Q: What does rev-vdW-DF2 give for the dissociation of adsorbed CH2OH into adsorbed HCHO and H on Ru(0001)?
A: The O–H distance in the transition state, breaking bond is 1.39 angstrom, the modulus of the imaginary harmonic frequency of the transition structure on a rigid slab is 1272 1/cm, the total net Bader charge of the adsorbed species in the TS geometry is -0.46 e and the change in forward activation energy on including zero-point energy is -0.24 eV.